Simulation summary

| Crystal | Symmetry | Functional | Result |
|---|---|---|---|
| AuSb4 | C2/c | PET-OMAD-S (machine-learned potential) | polycrystalline shear modulus in the Voigt-Reuss-Hill approximation 14.53 GPa; polycrystalline Young's modulus (Hill) 40.22 GPa; Poisson's ratio (Voigt–Reuss–Hill average) 0.384; longitudinal acoustic velocity (polycrystalline average) 2.994 km s⁻¹; transverse elastic wave velocity in the polycrystal 1.299 km s⁻¹; Θ_D (elastic) 146.7 K |
| V2Nb3TaC3 | Cm | MACE-MPA-0 (machine-learned potential) | polycrystalline shear modulus in the Voigt-Reuss-Hill approximation 83.53 GPa; polycrystalline Young's modulus (Hill) 224.5 GPa |
| Ti3NbSi4 | Pmmm | PET-OMAD-S (machine-learned potential) | polycrystalline shear modulus in the Voigt-Reuss-Hill approximation 52.00 GPa; polycrystalline Young's modulus (Hill) 138.8 GPa |
| Sn2LaNaS6 | P4/mmm | PET-OMat-S (machine-learned potential) | polycrystalline shear modulus in the Voigt-Reuss-Hill approximation 16.61 GPa; polycrystalline Young's modulus (Hill) 45.12 GPa; elastic modulus C11 70.02 GPa; elastic modulus C12 55.13 GPa; elastic modulus C13 32.40 GPa; elastic modulus C33 98.64 GPa |